MoO2Br2 adsorbed on a full inhibitor layer of butanethiol (bound by BuSH → C4H9S* + ½ H2; 5.9 per nm²) on bare Mo(110) (1.54 nm² cell) was studied in r2SCAN+rVV10 (remark: it binds more strongly between the inhibitors; the adsorbed precursor is ionized, so this holds only at about one per cell), where its shortest distance from the molecule's Mo to an inhibitor's H equals 3.07 Å, its height of the precursor's Mo above the undisturbed layer's top heavy atom equals 2.9 Å and its net Bader charge of the adsorbed molecule equals -0.45 e.
MoO2Cl2 adsorbed on a full inhibitor layer of hexanethiol (bound by HexSH → C6H13S* + ½ H2; 5.6 per nm²) on bare TiN(100) (1.78 nm² cell) was studied in r2SCAN+rVV10 (remark: its electronic state is in doubt), where its shortest distance from the molecule's Mo to an inhibitor's H equals 2.96 Å and its height of the precursor's Mo above the undisturbed layer's top heavy atom equals 3.1 Å.